Simulation summary

Calculations on rhombohedral ordered Hf0.4Ti0.6N (R-3m, rhombohedral) (+2% biaxial strain in the (0001) plane) with PBE yield a volume of 10.8 Å³ per atom.
With PBEsol, we obtain for tetragonal Zr2Co2In (P4/mbm, tetragonal) (-3% uniaxial strain along [100]) a volume of 16.3 Å³ per atom.